Computed values

ScAlGe (space group Cmcm, No. 63) by r²SCAN+rVV10 => density of states N(E) averaged over approximately E_F ± 0.2 eV 0.283 states/eV per atom
Nb4MoS10 (space group R3m, No. 160), V_S^{0} center (site 1 of 10), periodic cell with 45 atoms by r²SCAN+D3(BJ) => density of states N(E) averaged over approximately E_F ± 0.4 eV 0.529 states/eV per atom
Co2AgCu (space group I4/mmm) by r2SCAN => average volume per atom 12.8 Å³/atom
AgGaSTe (space group Cc, No. 9) by r2SCAN => effective mass of electrons 0.12 m_e
Ti2Nb2CN3 (space group P4mm, No. 99) by r²SCAN+rVV10 => average volume per atom 10.2 Å³/atom
CoNiB (space group Fdd2, No. 43) by HSE06 => density of states N(E) averaged over approximately E_F ± 0.4 eV 0.396 states/eV per atom
Co3Cu4 (space group R-3m, No. 166), Ni_Co center (site 2 of 2), x_Ni = 8.33% by PBEsol => density of states N(E) averaged over approximately E_F ± 0.4 eV 0.916 states/eV per atom, spin polarization near E_F -58.09 %, total spin moment per cell 17.41 Bohr magnetons, largest atomic spin magnetic moment 1.606 Bohr magnetons
CaLaCo4 (space group F-43m, No. 216) by PBEsol+DMFT => maximum PM-phase persistent d-shell moment 0.643 Bohr magnetons, max. instantaneous d moment 1.543 Bohr magnetons